Computed values

DFT-r2SCAN predicts that the (112) surface of BaZnIn3 (space group I4mm) has a surface energy γ of 0.63 J m-2.
r²SCAN+U predicts that the (011) surface of Ti2VO4 (space group Fdd2) has a surface energy γ of 1.54 J m-2.
DFT-r2SCAN gives ScPt₂In₇(103) surface (space group #139) a surface energy γ of 0.87 J m-2.
DFT-r2SCAN predicts that Mn₂Fe₃Ge(202̄3) surface (space group #194) has a surface energy γ of 1.79 J m-2.
DFT-r2SCAN gives Hg₈Cd₇SbO₁₆(201̄) surface (space group #12) a surface energy γ of 0.48 J m-2.
DFT-r2SCAN predicts that the (110) surface of PdCuZn3 (space group I4mm) has a surface energy γ of 1.13 J m-2.
DFT-r2SCAN gives Co₃Pt₅(221) surface (space group #65) a surface energy γ of 1.74 J m-2.
r²SCAN+rVV10 gives the (100) surface of Ba2In5P5 (space group Pnma) a surface energy γ of 0.77 J m-2.
r²SCAN+rVV10 gives the (130) surface of CsSbI4 (space group C2/c) a surface energy γ of 0.17 J m-2.
DFT-r2SCAN predicts that ZrTi₂Bi(010) surface (space group #63) has a surface energy γ of 1.17 J m-2.
DFT-r2SCAN predicts that Cu₂AlBS₄(102) surface (space group #82) has a surface energy γ of 0.59 J m-2.
DFT-r2SCAN predicts that SrBi₄O₈(101̄) surface (space group #2) has a surface energy γ of 0.10 J m-2.